Cs3AuO [P63/mmc]; r2SCAN+rVV10; distance to the next valence band: 0.00 eV
Bi6Cr2O15 [Ccc2, #37]; r2SCAN; distance to the next valence band: 0.00 eV
MgGa2S4 [I-4, #82]; r2SCAN; distance to the next valence band: 0.02 eV
Rh2(SeO3)3 [P63/m]; r2SCAN; distance to the next valence band: 0.00 eV
C10H8O2 [P21, #4]; r2SCAN+rVV10; distance to the next valence band: 0.00 eV
CsAtCl6 [R-3m, #166]; r2SCAN+rVV10; distance to the next valence band: 0.21 eV
Li4CuAt5 [R3m, #160]; r2SCAN+rVV10; distance to the next valence band: 0.00 eV
Cs2HgBr3Cl [Immm, #71]; r2SCAN+rVV10; distance to the next valence band: 0.21 eV
HgCd2SeS2 [Cmc21, #36]; r2SCAN+rVV10; distance to the next valence band: 0.00 eV
Na3CeCl7 [Cm, #8]; r2SCAN+rVV10; distance to the next valence band: 0.37 eV
RbCaI3 [Cmcm]; r2SCAN+rVV10; distance to the next valence band: 0.00 eV
TlAlThS4 [P21/m, #11]; r2SCAN+rVV10; distance to the next valence band: 0.15 eV
Cs4Sn2Te7 [C2/c, #15]; r2SCAN+rVV10; distance to the next valence band: 0.00 eV
CsRbSnSe2S [C2/m, #12]; r2SCAN+rVV10; distance to the next valence band: 0.01 eV
gamma-eucryptite (LiAlSiO4) [Pc]; r2SCAN; distance to the next valence band: 0.00 eV
Fr2CuH3 [C2/c]; r2SCAN; distance to the next valence band: 0.00 eV
KHS2O7 [P21/c, #14]; r2SCAN; distance to the next valence band: 0.00 eV
C13H19N5O3 [P-1, #2]; r2SCAN+rVV10; distance to the next valence band: 0.00 eV
C9H8ClNO3 [P-1, #2]; r2SCAN+rVV10; distance to the next valence band: 0.20 eV
Rb3Tl3PbCl8 [R-3m, #166]; r2SCAN+rVV10; distance to the next valence band: 0.00 eV
C15H10ClFO2S [P-1, #2]; r2SCAN+rVV10; distance to the next valence band: 0.15 eV
Ra2H2Te [I4/mmm]; r2SCAN+rVV10; distance to the next valence band: 0.00 eV
MgCdGe2As4 [I-4, #82]; r2SCAN+rVV10; distance to the next valence band: 0.09 eV
AuScO3 [Cmmm, #65]; r2SCAN; distance to the next valence band: 0.54 eV
Cs2TlF5 [C2/m]; r2SCAN; distance to the next valence band: 0.00 eV
LiTlSnBr6 [P-31c, #163]; r2SCAN+rVV10; distance to the next valence band: 0.50 eV
Tl5Br2Cl3 [C2/m, #12]; r2SCAN+rVV10; distance to the next valence band: 0.57 eV
Ba2AgAs [Fm-3m, #225]; r2SCAN+rVV10; distance to the next valence band: 1.23 eV
MgCoGaO4 [P4122, #91]; r2SCAN+U; distance to the next valence band: 0.00 eV
C14H14O7Zn [P21]; r2SCAN+rVV10; distance to the next valence band: 0.19 eV
Cs2ZnSiO4 [Cmc21]; r2SCAN; distance to the next valence band: 0.01 eV
Ca6P3N [R-3, #148]; r2SCAN+rVV10; distance to the next valence band: 0.04 eV